[DFT-PBEsol] FeCo2PdNi4 (P-4m2): unit-cell parameter a = 3.549 Å, unit-cell edge length c = 7.027 Å, D_calc = 9.661 g/cm^3, avg. NN distance r_NN = 2.464 Å
[DFT (r2SCAN)] famatinite Cu3SbS4 (I-42m), +1% uniaxial strain along [001]: unit-cell parameter a = 5.349 Å, unit-cell edge length c = 10.85 Å, D_calc = 4.713 g/cm^3, avg. NN distance r_NN = 2.309 Å, minimum distance from Sb to its nearest neighbors = 2.440 Å, maximum first-shell Sb–neighbour separation r_max = 2.440 Å; vs experiment: unstrained Cu3SbS4 (famatinite, I-42m): a = 5.385, c = 10.754 Å (300 K), density = 4.687 g/cm³ (299 K, X-ray density)
[DFT (r2SCAN)] KVS2O8 (C2/m): unit-cell parameter a = 8.201 Å, cell length b = 5.159 Å, unit-cell edge length c = 7.809 Å, D_calc = 2.844 g/cm^3, avg. NN distance r_NN = 1.625 Å, β (conventional cell) = 94.28 degrees
[DFT (r2SCAN)] LaIrPdSb2 (P4/nmm), -1.5% uniaxial strain along [001]: unit-cell parameter a = 4.664 Å, unit-cell edge length c = 10.28 Å, D_calc = 10.12 g/cm^3, avg. NN distance r_NN = 2.790 Å, minimum distance from Ir to its nearest neighbors = 2.587 Å, maximum first-shell Ir–neighbour separation r_max = 2.615 Å
[DFT (r2SCAN)] Hf5Ge3 (P6_3/mcm, hexagonal), -0.5% biaxial strain in the (0001) plane: unit-cell parameter a = 7.903 Å, unit-cell edge length c = 5.536 Å, D_calc = 12.31 g/cm^3, avg. NN distance r_NN = 2.721 Å, minimum distance from Ge to its nearest neighbors = 2.705 Å, maximum first-shell Ge–neighbour separation r_max = 3.273 Å; vs experiment: unstrained Hf5Ge3 (D8_8, P63/mcm): a = 7.941, c = 5.542 Å
[DFT (r2SCAN)] BaV3O8 (C2/m), -1% biaxial strain in the (001) plane: unit-cell parameter a = 8.653 Å, cell length b = 5.466 Å, unit-cell edge length c = 7.595 Å, D_calc = 3.875 g/cm^3, avg. NN distance r_NN = 1.807 Å, minimum distance from V to its nearest neighbors = 1.666 Å
[HSE06+D3] CO2 (carbon dioxide) (Pbcn, orthorhombic), at 3 GPa: unit-cell parameter a = 4.519 Å, cell length b = 5.958 Å, unit-cell edge length c = 5.539 Å, D_calc = 1.960 g/cm^3, avg. NN distance r_NN = 1.160 Å, minimum distance from O to its nearest neighbors = 1.160 Å; vs experiment: CO2 (dry ice, Pa-3) at ambient pressure: density = 1560 kg/m³
[DFT (r2SCAN)] NiCdRbCsF6 (F-43m, cubic), spins ferromagnetic: unit-cell parameter a = 8.552 Å, D_calc = 5.347 g/cm^3, avg. NN distance r_NN = 2.251 Å